crystal  case  theory  remark  result
CH3CH2CHC* → CH3CHCHC* + H* on Ni/Si-terminated NiSi(111)  -  harmonic transition-state theory on rev-vdW-DF2  this method missed its lab check on barriers  log10 of the forward rate constant in s⁻¹ (200 °C) 1.8; log10 of the forward rate constant in s⁻¹ (300 °C) 3.8; log10 of the forward rate constant in s⁻¹ (400 °C) 5.2; log10 of the backward rate constant in s⁻¹ (300 °C, per site at unit coverages) 3.4
La/F co-substituted polar orthorhombic ZrO2, La at 6.25% of the cation sublattice and F at 3.12% of the anion sublattice  stress-free, one Zr30La2O62F2 SQS, monodomain, 1 = long axis, 3 = polarization direction with fluorite as the nonpolar reference  PBEsol  not checked against measurements  elastic constant C11 326 GPa; elastic constant C22 359 GPa; elastic constant C33 351 GPa; elastic constant C23 129 GPa; elastic constant C13 108 GPa; elastic constant C12 137 GPa
Si  Ca_i diffusion, path: the lowest for long-range travel, charge +2  HSE06  the same calculation in r2SCAN missed its lab check  migration volume (positive if pressure raises the barrier) 3.5 Å³; slope of the migration barrier with tensile biaxial strain in the (001) plane -27 meV/%; slope of the migration barrier with tensile strain under uniaxial stress along [110] (minimum over orientations) -74 meV/%; slope of the migration barrier with tensile strain under uniaxial stress along [110] (maximum over orientations) 49 meV/%
α-PbO2-type TiO2 with 1 Ba for Ti and 2 F for O in 16 formula units  lowest arrangement found, stress-free, space group P1  r2SCAN+rVV10  not checked against measurements; the α-PbO2-type cell is partly reconstructed; the α-PbO2-type cell's phonons weren't tested  shortest lattice constant 4.735 Å; middle lattice constant 5.112 Å; longest lattice constant 5.439 Å; volume per formula unit 32.83 Å³; largest displacement from an ideal site 1.23 Å